DFT results

- SiO2-covered Si(001) (model #2), Si atom (bonded to 1 H at 1.46 Å and 3 O at 1.61 to 1.62 Å; 2.6 Å into the amorphous SiO2 from the interface) in a stack: r2SCAN ΔSCF on HSE06 geometries (remark: atoms' shifts narrowly missed their lab check; one small model of the interface; the frozen core made Si's shifts 12% too large in test molecules; includes this model's interface dipole) Si 2p chemical shift from the average binding energy in the bulk-like region of the elemental Si 3.18 eV